Simulation summary

We ran r2SCAN on one excess Pd atom in cubic hafnium(III) nitride (HfN) [Fm3̄m] (having taken the site of one N, which it pushed off) and found that its QTAIM atomic charge q(Pd) is -1.34 e, its local magnetic moment on Pd is 0 μ_B, its V_rel is 26.3 Å3, its minimum Pd-N distance is 2.00 Å and its minimum Pd-Hf distance is 2.41 Å.

When one excess Pd atom in hexagonal molybdenum monocarbide (MoC) [P6̄m2] (having taken the site of one C, which it pushed off) is calculated with r2SCAN, the QTAIM atomic charge q(Pd) is -0.42 e, the local magnetic moment on Pd is 0 μ_B, the V_rel is 18.9 Å3, the minimum Pd-C distance is 2.01 Å and the minimum Pd-Mo distance is 2.34 Å.